DFT results

monoclinic Bi₄AsTeSe₃Br (Cm) was studied in PBE+D3(BJ), where its ρ_calc equals 7.619 g/cm³, its mean nearest-neighbor separation equals 2.886 Å, its lattice constant a equals 19.34 Å, its unit-cell edge length b equals 4.185 Å, its c lattice constant equals 7.340 Å and its angle β between the conventional lattice vectors a and c equals 96.26 degrees.
rhombohedral Li₂TaNbO₆ (R3) was studied in DFT (PBEsol), where its ρ_calc equals 5.753 g/cm³, its mean nearest-neighbor separation equals 1.948 Å, its lattice constant a equals 5.201 Å, its c lattice constant equals 14.19 Å, its average distance from Nb to its 6 nearest neighbors equals 2.002 Å and its average distance from Ta to its 6 nearest neighbors equals 2.001 Å.
Within DFT (PBEsol), Cd2Hg2TeSSe2 (Pm) is found to have a ρ_calc of 6.727 g/cm³, a mean nearest-neighbor separation of 2.618 Å, an average distance from S to its 4 nearest neighbors of 2.572 Å and an average distance from Te to its 4 nearest neighbors of 2.774 Å.
Within r2SCAN meta-GGA, trigonal Li₄Se₃S (P3m1) is found to have a ρ_calc of 3.318 g/cm³, a mean nearest-neighbor separation of 2.520 Å, a lattice constant a of 4.130 Å, a c lattice constant of 10.05 Å, an average nearest-neighbor distance for sulfur atoms of 2.293 Å and an average nearest-neighbor distance for selenium atoms of 2.383 Å.
Ba2SrCa15 (C2/m) was studied in r2SCAN meta-GGA, where its ρ_calc equals 1.932 g/cm³, its mean nearest-neighbor separation equals 3.964 Å, its lattice constant a equals 13.36 Å, its unit-cell edge length b equals 12.06 Å, its c lattice constant equals 11.36 Å and its angle β between the conventional lattice vectors a and c equals 115.2 degrees.
Within DFT (PBE), Mg2CdIn2SiO8 (Cm) is found to have a ρ_calc of 5.233 g/cm³, a mean nearest-neighbor separation of 1.949 Å, a lattice constant a of 17.50 Å, a unit-cell edge length b of 3.330 Å, a c lattice constant of 5.998 Å and an angle β between the conventional lattice vectors a and c of 96.90 degrees.
cubic Mg₈SiGe₃ (Pm-3m) was studied in DFT (PBE), where its ρ_calc equals 2.791 g/cm³, its mean nearest-neighbor separation equals 2.766 Å, its lattice constant a equals 6.399 Å, its average distance from Si to its 8 nearest neighbors equals 2.764 Å and its average distance from Ge to its 8 nearest neighbors equals 2.773 Å.
AlCo3 (Pm-3m) was studied in DFT (PBEsol), where its ρ_calc equals 7.641 g/cm³, its mean nearest-neighbor separation equals 2.502 Å, its lattice constant a equals 3.538 Å, its average distance from Al to its 12 nearest neighbors equals 2.502 Å and its average distance from Co to its 12 nearest neighbors equals 2.502 Å.
Within DFT (PBEsol), hexagonal CsNa₄Ba (P-6m2) is found to have a ρ_calc of 2.111 g/cm³, a mean nearest-neighbor separation of 3.859 Å, a lattice constant a of 7.413 Å, a c lattice constant of 11.97 Å and an average distance from Cs to its 16 nearest neighbors of 4.386 Å.
monoclinic InAlSTe (C2) was studied in DFT (PBE), where its ρ_calc equals 4.175 g/cm³, its mean nearest-neighbor separation equals 2.587 Å, its lattice constant a equals 10.78 Å, its unit-cell edge length b equals 8.579 Å, its c lattice constant equals 6.447 Å and its angle β between the conventional lattice vectors a and c equals 126.4 degrees.
Within DFT (PBEsol), Ga4PN3 (P-43m) is found to have a ρ_calc of 5.479 g/cm³, a mean nearest-neighbor separation of 2.032 Å, a lattice constant a of 4.742 Å, an average distance from P to its 4 nearest neighbors of 2.214 Å and an average distance from N to its 4 nearest neighbors of 2.006 Å.
hexagonal Hf₃P₂Se₃ (P-62m) was studied in DFT (PBE), where its ρ_calc equals 8.276 g/cm³, its mean nearest-neighbor separation equals 2.643 Å, its lattice constant a equals 7.392 Å, its c lattice constant equals 3.537 Å and its average distance from Se to its 3 nearest neighbors equals 2.603 Å.
Within DFT (PBEsol), orthorhombic SiGe₂N₄ (Imma) is found to have a ρ_calc of 5.806 g/cm³, a mean nearest-neighbor separation of 1.896 Å, a lattice constant a of 5.688 Å, a unit-cell edge length b of 5.716 Å, a c lattice constant of 8.070 Å and an average distance from Si to its 6 nearest neighbors of 1.908 Å.
Within DFT (PBEsol), cubic V₃Cr (Fm-3m) is found to have a ρ_calc of 6.855 g/cm³, a mean nearest-neighbor separation of 2.526 Å, a lattice constant a of 5.833 Å, an average distance from V to its 8 nearest neighbors of 2.526 Å and an average distance from Cr to its 8 nearest neighbors of 2.526 Å.
Within DFT (PBE), orthorhombic TiNb₂Co₉ (Cmmm) is found to have a ρ_calc of 8.913 g/cm³, a mean nearest-neighbor separation of 2.541 Å, a lattice constant a of 5.121 Å, a unit-cell edge length b of 15.36 Å, a c lattice constant of 3.620 Å and an average distance from Nb to its 12 nearest neighbors of 2.567 Å.
Within DFT (PBEsol), orthorhombic WCoIr (Imma) is found to have a ρ_calc of 17.93 g/cm³, a mean nearest-neighbor separation of 2.515 Å, a lattice constant a of 4.672 Å, a unit-cell edge length b of 5.083 Å, a c lattice constant of 6.786 Å and an average distance from Co to its 6 nearest neighbors of 2.392 Å.
monoclinic Pt₆SiGe₃ (C2/m) was studied in DFT (PBEsol), where its ρ_calc equals 15.01 g/cm³, its mean nearest-neighbor separation equals 2.549 Å, its lattice constant a equals 12.24 Å, its unit-cell edge length b equals 3.348 Å, its c lattice constant equals 7.645 Å and its angle β between the conventional lattice vectors a and c equals 90.25 degrees.
Within DFT (PBEsol), tetragonal In (I4/mmm) is found to have a ρ_calc of 7.475 g/cm³ and an average distance from In to its 12 nearest neighbors of 3.315 Å. In the lab, In (I4/mmm) shows a density of 7.3 g/cm³ (distorted fcc).
tetragonal Au₈PbGe₃ (P-4m2) was studied in r2SCAN meta-GGA, where its ρ_calc equals 13.51 g/cm³, its average distance from Pb to its 16 nearest neighbors equals 3.416 Å and its average distance from Ge to its 16 nearest neighbors equals 3.327 Å.
Within DFT (PBEsol), Ti2MoWFe8 (P3m1) (remark: doubtful) is found to have a ρ_calc of 9.689 g/cm³, a mean nearest-neighbor separation of 2.410 Å, a lattice constant a of 4.628 Å, a c lattice constant of 7.598 Å and an average distance from Ti to its 16 nearest neighbors of 2.745 Å.
GaB2As3 (Cmc21) was studied in DFT (PBEsol), where its ρ_calc equals 5.395 g/cm³, its mean nearest-neighbor separation equals 2.139 Å, its lattice constant a equals 10.71 Å, its unit-cell edge length b equals 6.190 Å, its c lattice constant equals 5.869 Å and its average distance from B to its 4 nearest neighbors equals 2.092 Å.
Within DFT (PBE), tetragonal SrPbZr₂O₆ (P4mm) is found to have a ρ_calc of 6.423 g/cm³, a mean nearest-neighbor separation of 2.165 Å, a lattice constant a of 5.889 Å, a c lattice constant of 4.274 Å and an average distance from Zr to its 5 nearest neighbors of 2.079 Å.
Within DFT (PBEsol), tetragonal K₂Na₄MnCl₈ (I4/mmm) is found to have a ρ_calc of 2.143 g/cm³, a mean nearest-neighbor separation of 2.733 Å, a lattice constant a of 8.220 Å, a c lattice constant of 11.66 Å, an average distance from Na to its 6 nearest neighbors of 2.925 Å and an average distance from K to its 6 nearest neighbors of 2.927 Å.
Within DFT (PBEsol), triclinic AlInGaAs₃ (P1) is found to have a ρ_calc of 4.939 g/cm³, a mean nearest-neighbor separation of 2.479 Å, a lattice constant a of 7.100 Å, a unit-cell edge length b of 7.105 Å, a c lattice constant of 7.112 Å and an average distance from In to its 4 nearest neighbors of 2.623 Å.
tetragonal HfZrTiSiO₈ (I-4m2) was studied in DFT (PBE), where its ρ_calc equals 5.566 g/cm³, its mean nearest-neighbor separation equals 1.794 Å, its lattice constant a equals 6.744 Å, its c lattice constant equals 6.214 Å, its average distance from Si to its 4 nearest neighbors equals 1.650 Å and its average distance from Ti to its 4 nearest neighbors equals 1.801 Å.
orthorhombic Sc₄In₂YGaN₈ (Immm) was studied in DFT (PBE), where its ρ_calc equals 5.786 g/cm³, its mean nearest-neighbor separation equals 2.263 Å, its lattice constant a equals 6.463 Å, its unit-cell edge length b equals 6.470 Å, its c lattice constant equals 9.335 Å and its average distance from Y to its 6 nearest neighbors equals 2.313 Å.
Within DFT (PBE), orthorhombic KScHf₂O₆ (Pmm2) is found to have a ρ_calc of 6.165 g/cm³, a lattice constant a of 3.650 Å, a c lattice constant of 5.013 Å and an average distance from Hf to its 5 nearest neighbors of 2.022 Å.
Li2Ge2O5 (Ccc2) was studied in DFT-LDA, where its ρ_calc equals 3.638 g/cm³, its mean nearest-neighbor separation equals 1.763 Å, its lattice constant a equals 5.874 Å, its unit-cell edge length b equals 15.18 Å, its c lattice constant equals 4.896 Å and its average distance from Ge to its 4 nearest neighbors equals 1.749 Å.
Within r2SCAN meta-GGA, rhombohedral K₂O₆BrCl (R3m) is found to have a ρ_calc of 2.889 g/cm³, a mean nearest-neighbor separation of 1.839 Å, a lattice constant a of 5.864 Å, a c lattice constant of 16.76 Å, an average distance from Br to its 3 nearest neighbors of 1.662 Å and an average distance from Cl to its 3 nearest neighbors of 1.499 Å.
Within DFT (PBEsol), monoclinic TaNbV₂P₄ (Cm) is found to have a ρ_calc of 7.269 g/cm³, a mean nearest-neighbor separation of 2.420 Å, a lattice constant a of 11.37 Å, a unit-cell edge length b of 3.240 Å, a c lattice constant of 6.458 Å and an angle β between the conventional lattice vectors a and c of 106.3 degrees.
Within DFT (PBEsol), Co2LiCuO8 (Immm) is found to have a ρ_calc of 4.814 g/cm³, a mean nearest-neighbor separation of 1.817 Å, a lattice constant a of 5.660 Å, a unit-cell edge length b of 6.071 Å, a c lattice constant of 6.350 Å and an average distance from Cu to its 6 nearest neighbors of 1.925 Å.
tetragonal Cd₂TeSe (P-4m2) was studied in DFT (PBEsol), where its ρ_calc equals 5.750 g/cm³, its mean nearest-neighbor separation equals 2.695 Å, its average distance from Te to its 4 nearest neighbors equals 2.788 Å and its average distance from Se to its 4 nearest neighbors equals 2.664 Å.